DFT results

- Tl4GeS4 (Cc): r2SCAN+SOC undoped Seebeck coefficient with scattering by density of states (900 K) -603 μV/K
- ScSb3S6 (P21/m): r2SCAN+SOC (remark: The undoped crystal's own electrons and holes change the coefficient by 10 μV/K or more up to 10¹⁸ per cm³ at 900 K, and the second set's often at heavier doping and lower temperature too. Those values hang on the gap, and on giving electrons and holes the same relaxation time. r2SCAN usually makes a gap too narrow. HSE06 gives these bands a gap of 1.38 eV) undoped Seebeck coefficient with scattering by density of states (600 K) -247 μV/K, undoped Seebeck coefficient with scattering by density of states (900 K) -138 μV/K
- Mg2Si (Fm-3m): HSE06+SOC undoped Seebeck coefficient with scattering by density of states (300 K) -706 μV/K, undoped Seebeck coefficient with scattering by density of states (600 K) -345 μV/K, undoped Seebeck coefficient with scattering by density of states (900 K) -219 μV/K
- Rb2SnI6 (Fm-3m): r2SCAN+SOC (remark: The undoped crystal's own electrons and holes change the coefficient by 10 μV/K or more up to 10¹⁹ per cm³ at 300 K, up to 10²⁰ at 600 K and up to 10²⁰ at 900 K, and the second set's often at heavier doping and lower temperature too. Those values, of which some even have their sign reversed, hang on the gap, and on giving electrons and holes the same relaxation time. r2SCAN usually makes a gap too narrow. HSE06 gives these bands a gap of 0.56 eV) undoped Seebeck coefficient with scattering by density of states (300 K) -263 μV/K, undoped Seebeck coefficient with scattering by density of states (600 K) -163 μV/K, undoped Seebeck coefficient with scattering by density of states (900 K) -128 μV/K
- Ba3Bi2MgO9 (P-3m1): r2SCAN+SOC (remark: The undoped crystal's own electrons and holes change the coefficient by 10 μV/K or more up to 10²¹ per cm³ at 300 K, up to 10²¹ at 600 K and up to 10²¹ at 900 K, and the second set's often at heavier doping and lower temperature too. Those values, of which some even have their sign reversed, hang on the overlap, and on giving electrons and holes the same relaxation time. r2SCAN can close a real gap. HSE06 gives these bands a gap of 0.74 eV) undoped Seebeck coefficient with scattering by density of states (300 K) -39 μV/K, undoped Seebeck coefficient with scattering by density of states (600 K) -37 μV/K, undoped Seebeck coefficient with scattering by density of states (900 K) -37 μV/K
- sulvanite Cu3NbSe4: r2SCAN+SOC undoped Seebeck coefficient with scattering by density of states (900 K) 205 μV/K
- MgB9N (R-3m): r2SCAN+SOC undoped Seebeck coefficient with scattering by density of states (900 K) -745 μV/K
- BaSi7P10 (P1): HSE06+SOC undoped Seebeck coefficient with scattering by density of states (900 K) -749 μV/K
- Cu2CdSiSe2S2 (Fmm2): r2SCAN+SOC (remark: The undoped crystal's own electrons and holes change the coefficient by 10 μV/K or more up to 10¹⁸ per cm³ at 900 K, and the second set's often at heavier doping and lower temperature too. Those values hang on the gap, and on giving electrons and holes the same relaxation time. r2SCAN usually makes a gap too narrow. HSE06 gives these bands a gap of 1.86 eV) undoped Seebeck coefficient with scattering by density of states (600 K) -889 μV/K, undoped Seebeck coefficient with scattering by density of states (900 K) -570 μV/K
- RhAsTe (P213): r2SCAN+SOC (remark: The undoped crystal's own electrons and holes change the coefficient by 10 μV/K or more up to 10¹⁸ per cm³ at 600 K and up to 10¹⁹ at 900 K, and the second set's often at heavier doping and lower temperature too. Those values hang on the gap, and on giving electrons and holes the same relaxation time. r2SCAN usually makes a gap too narrow. HSE06 gives these bands a gap of 0.96 eV) undoped Seebeck coefficient with scattering by density of states (600 K) 512 μV/K, undoped Seebeck coefficient with scattering by density of states (900 K) 315 μV/K
- tetragonal Cu2CdGeSe4: r2SCAN+SOC (remark: The undoped crystal's own electrons and holes change the coefficient by 10 μV/K or more up to 10¹⁹ per cm³ at 300 K, up to 10¹⁹ at 600 K and up to 10²⁰ at 900 K, and the second set's often at heavier doping and lower temperature too. Those values, of which some even have their sign reversed, hang on the gap, and on giving electrons and holes the same relaxation time. r2SCAN usually makes a gap too narrow. HSE06 gives these bands a gap of 0.82 eV) undoped Seebeck coefficient with scattering by density of states (300 K) -129 μV/K, undoped Seebeck coefficient with scattering by density of states (600 K) -65 μV/K, undoped Seebeck coefficient with scattering by density of states (900 K) -47 μV/K
- Ba4Te2SeS (P2/m): r2SCAN+SOC undoped Seebeck coefficient with scattering by density of states (900 K) -458 μV/K
- body-centered tetragonal NbO2 (I41/a): r2SCAN+SOC (remark: The undoped crystal's own electrons and holes change the coefficient by 10 μV/K or more up to 10¹⁹ per cm³ at 600 K and up to 10²⁰ at 900 K, and the second set's often at heavier doping and lower temperature too. Those values, of which some even have their sign reversed, hang on the gap, and on giving electrons and holes the same relaxation time. r2SCAN usually makes a gap too narrow. HSE06 gives these bands a gap of 1.49 eV; The holes are so heavy that they may hop rather than move in bands, which the calculation assumes) undoped Seebeck coefficient with scattering by density of states (600 K) -413 μV/K, undoped Seebeck coefficient with scattering by density of states (900 K) -286 μV/K
- La3Au3Sb4 (I-43d): r2SCAN+SOC (remark: The undoped crystal's own electrons and holes change the coefficient by 10 μV/K or more up to 10¹⁸ per cm³ at 600 K and up to 10¹⁹ at 900 K, and the second set's often at heavier doping and lower temperature too. Those values, of which some even have their sign reversed, hang on the gap, and on giving electrons and holes the same relaxation time. r2SCAN usually makes a gap too narrow. HSE06 gives these bands a gap of 0.77 eV) undoped Seebeck coefficient with scattering by density of states (600 K) -530 μV/K, undoped Seebeck coefficient with scattering by density of states (900 K) -358 μV/K
- Sc2S3 (P-1): r2SCAN+SOC undoped Seebeck coefficient with scattering by density of states (900 K) 501 μV/K
- AgScHfS4 (Imma): HSE06+SOC undoped Seebeck coefficient with scattering by density of states (900 K) -505 μV/K